First-principles data

Compound & Space group & Functional & Remark & Energy of mixing from Ga4AlPAs4 and In4AlPAs4 in the Imm2 structure [meV/atom] \\
\hline
AlAs4GaIn3P & #8 & LAK & doubtful: it includes the strain energy of another functional's geometry & 6.952 \\